Relaxed structures from a DFT study of the reaction Ru(acac)2(CO)2* → Ru(acac)2(CO)* + CO* on Ru(10-15) precovered with 5.9 NH per nm²

They can include metastable forms and reference structures, such as a clean host or a free molecule. Learned potentials proposed many of the starting structures, and made any amorphous part.

A slab (H10N10Ru100), relaxed in rev-vdW-DF2 with the first 50 atoms held:
120
Lattice="14.2115 0 0 -6.4626 11.9131 0 0 0 27.5" pbc="T T F"
Ru 7.378 0.919 6
Ru 6.086 3.301 6
Ru 4.793 5.684 6
Ru 3.501 8.067 6
Ru 2.208 10.449 6
Ru 0.273 0.148 6.134
Ru -1.02 2.53 6.134
Ru -2.312 4.913 6.134
Ru -3.605 7.296 6.134
Ru -4.897 9.678 6.134
Ru 4.793 1.058 6.803
Ru 3.501 3.441 6.803
Ru 2.208 5.824 6.803
Ru 0.916 8.206 6.803
Ru -0.377 10.589 6.803
Ru 11.899 0.287 6.937
Ru 10.607 2.67 6.937
Ru 9.314 5.053 6.937
Ru 8.022 7.435 6.937
Ru 6.729 9.818 6.937
Ru 2.208 1.198 7.607
Ru 0.916 3.581 7.607
Ru -0.377 5.963 7.607
Ru -1.669 8.346 7.607
Ru -2.962 10.729 7.607
Ru 9.314 0.427 7.741
Ru 8.022 2.81 7.741
Ru 6.729 5.192 7.741
Ru 5.437 7.575 7.741
Ru 4.144 9.957 7.741
Ru -0.377 1.338 8.41
Ru -1.669 3.72 8.41
Ru -2.962 6.103 8.41
Ru -4.254 8.485 8.41
Ru -5.547 10.868 8.41
Ru 6.729 0.567 8.544
Ru 5.437 2.949 8.544
Ru 4.144 5.332 8.544
Ru 2.852 7.714 8.544
Ru 1.559 10.097 8.544
Ru 11.25 1.477 9.214
Ru 9.957 3.86 9.214
Ru 8.665 6.242 9.214
Ru 7.372 8.625 9.214
Ru 6.08 11.008 9.214
Ru 4.144 0.706 9.348
Ru 2.852 3.089 9.348
Ru 1.559 5.471 9.348
Ru 0.267 7.854 9.348
Ru -1.026 10.237 9.348
Ru 8.682 1.603 10.021
Ru 7.391 4.018 10.029
Ru 6.08 6.379 9.986
Ru 4.81 8.781 10.035
Ru 3.497 11.151 9.995
Ru 1.548 0.845 10.127
Ru 0.271 3.23 10.12
Ru -1.036 5.618 10.11
Ru -2.317 7.991 10.102
Ru -3.603 10.374 10.101
Ru 6.053 1.752 10.784
Ru 4.783 4.146 10.806
Ru 3.496 6.52 10.805
Ru 2.194 8.906 10.8
Ru 0.915 11.288 10.794
Ru 13.189 1.002 10.925
Ru 11.883 3.352 10.92
Ru 10.584 5.751 10.948
Ru 9.319 8.133 10.931
Ru 7.987 10.491 10.946
Ru 3.422 1.865 11.572
Ru 2.182 4.269 11.615
Ru 0.843 6.619 11.585
Ru -0.412 9.016 11.605
Ru -1.721 11.427 11.611
Ru 10.582 1.15 11.848
Ru 9.263 3.468 11.781
Ru 8.035 5.852 11.783
Ru 6.714 8.286 11.783
Ru 5.487 10.629 11.798
Ru -0.425 4.463 12.312
Ru -1.701 6.811 12.321
Ru -2.941 9.145 12.309
Ru 0.978 2.108 12.363
Ru -4.205 11.551 12.368
Ru 7.86 1.299 12.543
Ru 6.726 3.615 12.452
Ru 4.118 8.402 12.462
Ru 5.342 5.984 12.647
Ru 2.767 10.702 12.634
Ru 11.281 4.587 13.089
Ru 10.067 7.006 13.094
Ru 8.757 9.359 13.141
Ru 12.564 2.261 13.186
N 7.052 6.894 13.215
N 4.44 11.584 13.205
Ru 7.503 11.778 13.213
Ru 5.446 1.399 13.317
Ru 4.151 3.835 13.335
Ru 2.899 6.164 13.333
Ru 1.547 8.58 13.314
N 10.554 2.666 13.418
Ru 0.34 10.996 13.353
N 0.014 1.68 14.081
N -5.059 11.034 14.126
H 7.337 7.033 14.191
H 4.726 11.767 14.174
H 10.069 2.381 14.279
N 7.037 0.81 14.364
N 4.455 5.499 14.413
N 1.865 10.217 14.396
N 4.689 2.545 14.677
N 2.15 7.337 14.673
H 0.438 1.943 14.978
H -4.654 11.247 15.046
H 7.342 0.954 15.334
H 4.758 5.666 15.379
H 2.17 10.392 15.362
H 2.619 7.611 15.547
H 5.177 2.789 15.551
